Compound  Space group  Case  Method  Remark  Result
hexagonal SrHfSi3O9  P-6c2  Al_Si  hybrid DFT (HSE06)  further charges may be stable  (0/-) acceptor level above the valence band 0.98 eV; (0/-) acceptor level below the conduction band 5.56 eV
HfSe3  P21/m  I on Se's site, site 2e at 0.74 0.25 0.45  r2SCAN+rVV10 with HSE06 band edges  -  (+/0) donor level above the valence band 0.90 eV; (+/0) donor level below the conduction band 0.04 eV
cubic Hf3GeO8  P-43m  Al_Ge  DD-RSH-CAM  -  (+/-) transition level above the valence band 1.87 eV; (+/-) transition level below the conduction band 5.33 eV
orthorhombic Ba2YGaTe5  Cmc21  Ba_Y  r2SCAN+rVV10 with HSE06 band edges  further charges may be stable  (0/-) acceptor level above the valence band 0.13 eV; (0/-) acceptor level below the conduction band 0.95 eV
diamond cubic Si  Fd-3m  Zn on Si's site next to interstitial Ni  hybrid DFT (HSE06)  at or just beyond a band edge in HSE06  (+/0) donor level above the valence band 0.00 eV; (+/0) donor level below the conduction band 1.14 eV; (-/2-) double acceptor level above the valence band 1.19 eV; (-/2-) double acceptor level below the conduction band -0.04 eV
LiBeN2H5F4  Pna21  Cl on F's site, site 4a at 0.2 0.89 0.8  hybrid DFT (HSE06)  -  (+/0) donor level above the valence band 1.17 eV; (+/0) donor level below the conduction band 6.36 eV
monoclinic ZrO2  P21/c  Ga on Zr's site next to Ta on Zr's site  PBE0  -  (+/0) donor level above the valence band 0.94 eV; (0/-) acceptor level above the valence band 5.21 eV
monoclinic Al4(P2S6)3  C2  V_P, Wyckoff 4c, x = 0.19, y = 0.19, z = 0.17  r2SCAN+rVV10 with HSE06 band edges  further charges may be stable  (+/0) donor level above the valence band 1.70 eV; (+/0) donor level below the conduction band 1.51 eV; (0/-) acceptor level above the valence band 1.76 eV; (0/-) acceptor level below the conduction band 1.45 eV
cubic Ca6SnO8  Fm-3m  O_i  hybrid DFT (HSE06)  -  (-/2-) double acceptor level above the valence band 4.12 eV; (-/2-) double acceptor level below the conduction band 0.79 eV
monoclinic PdSe2  P21/c  As_Se  hybrid DFT (HSE06)  -  (+/0) donor level above the valence band 0.07 eV; (+/0) donor level below the conduction band 0.97 eV; (0/-) acceptor level above the valence band 0.41 eV; (0/-) acceptor level below the conduction band 0.62 eV
In4Sn3O12  P1  interstitial H  DD-RSH-CAM  -  (+/0) donor level above the valence band 3.76 eV; (+/0) donor level below the conduction band 0.00 eV
monoclinic HfO2  -  S_O-Si_Hf complex  PBE0  S_O–Si_Hf(+4) has rearranged away from the named sites; a level of S_O–Si_Hf may be missing  (4+/0) transition level above the valence band 2.52 eV
trigonal SnB2O3F2  P31m  F_i  hybrid DFT (HSE06)  -  (+/-) transition level above the valence band 2.03 eV; (+/-) transition level below the conduction band 3.77 eV
tetragonal ZrSiO4  I41/amd  Al_Si-V_O complex  DFT (r2SCAN)  -  (2+/+) double donor level above the valence band -0.26 eV; (+/0) donor level above the valence band 2.99 eV; (0/-) acceptor level above the valence band 3.24 eV; (-/2-) double acceptor level above the valence band 5.41 eV
monoclinic In2MoO4(TeO3)2  P21/c  Te_Mo  r2SCAN+rVV10 with HSE06 band edges  further charges may be stable  (4+/0) transition level above the valence band 1.25 eV; (4+/0) transition level below the conduction band 2.67 eV; (0/2-) transition level above the valence band 2.57 eV; (0/2-) transition level below the conduction band 1.35 eV; (2-/3-) triple acceptor level above the valence band 3.15 eV; (2-/3-) triple acceptor level below the conduction band 0.77 eV
triclinic CuC3NH4I  P-1  V_I  DD-RSH-CAM  -  (+/0) donor level above the valence band 2.84 eV; (+/0) donor level below the conduction band 0.52 eV; (0/-) acceptor level above the valence band 2.90 eV; (0/-) acceptor level below the conduction band 0.46 eV